r2SCAN run on KIn2F8 (space group C2/m) finished: density of states effective mass for electrons = 3.2 mₑ, N_C (300 K) = 1.4e+20 per cm³, exchange splitting between the conduction band minima of the two spin channels = 3.73 eV, m_h = 5.8 mₑ, density-of-states mass m_d* for holes = 12 mₑ, effective density of states in the valence band at 300 K = 1.1e+21 per cm³